Computed values

Sn2Zr8C4SbAs (Imm2, no. 44)
functional: r²SCAN
average bond length from As to its 12 closest atoms: 3.138 angstrom